{"compound": "NaLuTe2 (sodium lutetium telluride)", "space_group": "#164", "method": "r2SCAN+rVV10", "volume [Å³/atom]": 30}
{"compound": "La2MnIr3Si4 (lanthanum manganese iridium silicide)", "space_group": "#115", "method": "r2SCAN", "calculated band gap E_g [eV]": 0.0}
{"compound": "ordered Ba2Ge0.5Si0.5", "space_group": "#166", "method": "r2SCAN", "Ba 5p PDOS per atom integrated over occupied states": 6.0, "mean energy of the filled barium 5p states measured from the valence band edge [eV]": -14.07, "Ge 4s PDOS per atom integrated over occupied states": 1.7, "mean energy of the filled germanium 4s states measured from the valence band edge [eV]": -7.00, "Ge 4p PDOS per atom integrated over occupied states": 4.4, "mean energy of the filled germanium 4p states measured from the valence band edge [eV]": -0.82}
{"compound": "Sr5Pu3O12 (strontium plutonium oxide)", "space_group": "#38", "method": "r2SCAN+U", "magnetization [T]": 0.37}
{"compound": "intermetallic TaCo2Zn", "space_group": "#225", "method": "r2SCAN", "average QTAIM charge of Ta [e]": 1.11, "average QTAIM charge of Co [e]": -0.57, "average QTAIM charge of Zn [e]": 0.03}
{"compound": "intermetallic Zr3Tc2Al", "space_group": "#123", "method": "r2SCAN", "Zr 4d PDOS per atom integrated over occupied states": 3.0, "E_F-referenced center of mass of the occupied Zr 4d partial DOS [eV]": -1.98, "Tc 4d PDOS per atom integrated over occupied states": 6.2, "E_F-referenced center of mass of the occupied Tc 4d partial DOS [eV]": -1.74, "Al 3p PDOS per atom integrated over occupied states": 2.3, "E_F-referenced center of mass of the occupied Al 3p partial DOS [eV]": -2.35}
{"compound": "V5Mn3", "space_group": "P4/mmm", "method": "r2SCAN", "Im ε_inter at ħω = 3 eV": 26, "Im ε_inter at ħω = 5 eV": 10}
{"compound": "Cu2PtO5 (copper platinum oxide)", "space_group": "#15", "method": "HSE06", "size of the largest magnetic moment inside any copper atomic sphere [Bohr magnetons]": 1.01, "size of the largest magnetic moment inside any oxygen atomic sphere [Bohr magnetons]": 0.43}
{"compound": "ErRu2Ge2 (erbium ruthenium germanide)", "space_group": "#139", "method": "r2SCAN", "remark": "metallic, and in good metals electrons carry most of the heat", "B/G": 2.37, "v_l [km/s]": 4.92, "sound velocity v_T (shear mode) [km/s]": 2.56, "average sound speed v_avg [km/s]": 2.86, "Debye temperature T_D [K]": 329, "minimum phonon thermal conductivity [W/m·K]": 0.83}
{"compound": "LaCr2Si2C", "space_group": "#123", "method": "r2SCAN", "calculated band gap E_g [eV]": 0.0}
{"compound": "CuMg2(AsO4)2", "space_group": "#2", "method": "r2SCAN", "elastic modulus c44 [GPa]": 52.3, "elastic modulus c55 [GPa]": 36.7, "elastic modulus c66 [GPa]": 57.5, "elastic modulus c14 [GPa]": -12.4, "elastic modulus c15 [GPa]": 29.3, "elastic modulus c16 [GPa]": -2.9}
{"compound": "AuPCl4", "space_group": "#14", "method": "r2SCAN+rVV10", "electric field gradient (EFG) V_zz at phosphorus nuclei [×10²¹ V/m²]": -10.0, "electric field gradient asymmetry η at the phosphorus nucleus": 0.06}
{"compound": "intermetallic TiCoPtIn", "space_group": "#216", "method": "r2SCAN", "bare plasma frequency ω_pl [eV]": 1.99, "Fermi velocity v_F (rms) [×10⁵ m/s]": 3.14, "resistivity–mean free path product (ρλ) [×10⁻¹⁶ Ω m²]": 40.2, "current spin polarization [%]": 89}
{"compound": "ordered W0.5Mo0.5Be2", "space_group": "#164", "method": "r2SCAN", "volume [Å³/atom]": 10}
{"compound": "CuSn2S4", "space_group": "Fd-3m", "method": "r2SCAN", "average QTAIM charge of Cu [e]": 0.61, "average QTAIM charge of Sn [e]": 1.48, "average QTAIM charge of S [e]": -0.89}
{"compound": "intermetallic WPd2Au", "space_group": "#123", "method": "r2SCAN", "average interband ε₂ between 800 and 2500 nm": 37}
{"compound": "Nb3VO8 (niobium vanadium oxide)", "space_group": "#8", "method": "r2SCAN+U", "elastic modulus c46 [GPa]": -0.1}
{"compound": "La2PTe", "space_group": "#160", "method": "r2SCAN+rVV10", "DOS(E_F) [per eV per atom]": 0.69}
{"compound": "Cu2As2Se5", "space_group": "#12", "method": "r2SCAN+rVV10", "average QTAIM charge of Cu [e]": 0.51, "average QTAIM charge of As [e]": 0.53, "average QTAIM charge of Se [e]": -0.42}
{"compound": "intermetallic NiAuAl", "space_group": "#107", "method": "r2SCAN", "Im ε_inter at ħω = 3 eV": 11, "Im ε_inter at ħω = 5 eV": 6.5}
{"compound": "ZrVTe4 (zirconium vanadium telluride)", "space_group": "#12", "method": "r2SCAN+rVV10", "shortest V–Te distance [Å]": 2.76, "shortest Zr–Te distance [Å]": 2.86}
{"compound": "RaCaGdBiO6", "space_group": "#15", "method": "r2SCAN", "electric field gradient (EFG) V_zz at radium nuclei [×10²¹ V/m²]": 14.5, "electric field gradient asymmetry η at the radium nucleus": 0.81, "electric field gradient (EFG) V_zz at calcium nuclei [×10²¹ V/m²]": -4.32, "electric field gradient asymmetry η at the calcium nucleus": 0.24, "magnitude of C_Q(Ca) [MHz]": 4.26, "highest ν_NQR(Ca) [MHz]": 0.908}
{"compound": "Li2Ti2CoIrGe2", "space_group": "#115", "method": "r2SCAN", "ab-plane hole mass [m0]": 1.4, "m*_h,∥c [m0]": 3.2}
{"compound": "C2H4AgN5O5", "space_group": "#9", "method": "r2SCAN+rVV10", "electric field gradient (EFG) V_zz at silver nuclei [×10²¹ V/m²]": -11.3, "electric field gradient asymmetry η at the silver nucleus": 0.28}
{"compound": "C15H16AlN3O", "space_group": "P-1", "method": "r2SCAN+rVV10", "electric field gradient (EFG) V_zz at aluminum nuclei [×10²¹ V/m²]": -6.61, "electric field gradient asymmetry η at the aluminum nucleus": 0.66, "magnitude of C_Q(Al) [MHz]": 23.4, "highest ν_NQR(Al) [MHz]": 6.56, "electric field gradient (EFG) V_zz at oxygen nuclei [×10²¹ V/m²]": 14.8, "electric field gradient asymmetry η at the oxygen nucleus": 0.04}
{"compound": "intermetallic ScNiCuIn", "space_group": "#216", "method": "r2SCAN", "Im ε_inter at ħω = 0.5 eV": 71, "Im ε_inter at ħω = 0.75 eV": 24, "Im ε_inter at ħω = 1 eV": 28, "Im ε_inter at ħω = 1.25 eV": 30, "Im ε_inter at ħω = 1.5 eV": 19, "Im ε_inter at ħω = 2 eV": 12}
{"compound": "HgSnTeO6", "space_group": "#163", "system": "Sn-119 Mossbauer data", "method": "r2SCAN", "δ_IS (Sn, rel. to CaSnO3 or SnO2) [mm/s]": 0.15, "quadrupolar splitting for Sn [mm/s]": -0.60, "electric field gradient (EFG) V_zz at tin nuclei [×10²¹ V/m²]": 7.26, "electric field gradient asymmetry η at the tin nucleus": 0.00}
{"compound": "Sr5Ge2Sb2", "space_group": "#64", "system": "Sb-121 Mossbauer data", "method": "r2SCAN+rVV10", "Sb Mössbauer isomer shift with respect to InSb [mm/s]": 1.33, "Sb quadrupole interaction eQV_zz [mm/s]": 1.00, "electric field gradient (EFG) V_zz at antimony nuclei [×10²¹ V/m²]": 2.29, "electric field gradient asymmetry η at the antimony nucleus": 0.98}
{"compound": "Cs2CdCr4O14·2H2O", "space_group": "#2", "method": "r2SCAN", "Cs 5p PDOS per atom integrated over occupied states": 6.0, "mean energy of the filled cesium 5p states measured from the valence band edge [eV]": -5.38, "Cd 4d PDOS per atom integrated over occupied states": 9.9, "mean energy of the filled cadmium 4d states measured from the valence band edge [eV]": -5.65, "Cr 3d PDOS per atom integrated over occupied states": 3.9, "mean energy of the filled chromium 3d states measured from the valence band edge [eV]": -3.43}
{"compound": "NbPd8Cu2", "space_group": "C2/m", "method": "r2SCAN", "E_form [eV atom⁻¹]": -0.2}
{"compound": "intermetallic Y2Pt4CuAl3", "space_group": "#115", "method": "r2SCAN", "Y 4d PDOS per atom integrated over occupied states": 2.0, "E_F-referenced center of mass of the occupied Y 4d partial DOS [eV]": -2.88, "Pt 5d PDOS per atom integrated over occupied states": 9.0, "E_F-referenced center of mass of the occupied Pt 5d partial DOS [eV]": -4.02, "Cu 3d PDOS per atom integrated over occupied states": 9.7, "E_F-referenced center of mass of the occupied Cu 3d partial DOS [eV]": -2.92}
{"compound": "elpasolite Cs2KCuF6", "method": "r2SCAN", "DOS effective mass m_d* of the conduction band [m0]": 30, "effective conduction band density of states (300 K) [cm^-3]": 4.1e+21, "spacing of the two lowest conduction bands in the spin channel of the CBM [eV]": 0.00, "m_dh* [m0]": 38, "effective valence band density of states (300 K) [cm^-3]": 5.8e+21, "energy separation to the next valence band of the same spin [eV]": 0.00}